Simulation summary

CrMoO$_{4}$F (P4/nmm) | r²SCAN+U | density: 4.18 g/cm³
BaCaZnSe3 (Cmcm) | r²SCAN+rVV10 | density: 4.92 g/cm³
AgAsSe3F6 (C2/m) | r²SCAN+rVV10 (remark: elastically unstable) | density: 4.83 g/cm³
Ca$_{2}$Ag$_{3}$Zn$_{4}$Al (P$\bar{4}$m2) | DFT-r2SCAN | density: 5.78 g/cm³